Computed values

When cubic MgHfIrPt (space group F-43m) is calculated with r2SCAN, the states at Fermi level with spin-orbit coupling is 0.47 per eV per atom and the cohesive energy with spin-orbit coupling is 5.74 eV/atom.
We ran r2SCAN on hexagonal Ta2AlB (space group P6_3/mmc) and found that its states at Fermi level with spin-orbit coupling is 0.24 per eV per atom and its cohesive energy with spin-orbit coupling is 6.73 eV/atom.
We ran r2SCAN+rVV10 on trigonal RaCe2Te3 (space group P-3m1) and found that its states at Fermi level with spin-orbit coupling is 0.88 per eV per atom.
We ran r2SCAN+rVV10 on orthorhombic Ag2BiGeSe4 (space group Pmn2_1) and found that its states at Fermi level with spin-orbit coupling is 0.22 per eV per atom.
When hexagonal NdPdSb (space group P6_3/mmc) is calculated with r2SCAN, the states at Fermi level with spin-orbit coupling is 0.33 per eV per atom.
When ScPdPtCu (space group F-43m) is calculated with r2SCAN, the states at Fermi level with spin-orbit coupling is 0.46 per eV per atom.
We ran r2SCAN on monoclinic Sr8PtAu2 (space group C2/m) and found that its states at Fermi level with spin-orbit coupling is 0.64 per eV per atom.
When rhombohedral Mg4RhAgAu2 (space group R-3m) is calculated with r2SCAN, the states at Fermi level with spin-orbit coupling is 0.34 per eV per atom.